DFT results

Within SevenNet-l3i5 (machine-learned potential), Ba2SrIn4O9 in R32 (remark: doubtful: the cell and its end members may not have kept one structure) is found to have an energy of mixing ΔE_mix (reference states: Ba3In4O9 and Sr3In4O9, both in space group R32) of 13.29 meV per atom.